{"formula": "hydroxylated hexagonal-phase La2O3 (0001) (OH coverage = 10.0 nm⁻²)", "case": "reaction O-H* + InMe3 → O-InMe2* + CH4 (first ligand exchange), 1.20 nm² surface cell", "xc": "r2SCAN+rVV10", "remark": "other bonds change too", "length of the new In-O bond in the product [Å]": 2.07}